Simulation summary

## restructured fluorinated hexagonal-La2O3(0001) slab with F, after exchanging 5.0 O per nm² for 2 F each, 1.20 nm² surface cell
HSE06//r²SCAN+rVV10 results
modification-induced vacuum level shift, measured against the potential deep inside the slab: 0.66 eV